r2SCAN predicts that BaSrAu4 (Immm, no. 71) has a crystal density of 10.40 g/cm^3, a mean nearest-neighbour distance of 2.975 Å, a cell length a of 4.749 Å, a cell length b of 8.143 Å, a unit cell dimension c of 8.365 Å and a mean bond length between the Au site and its 3 nearest neighbours of 2.768 Å.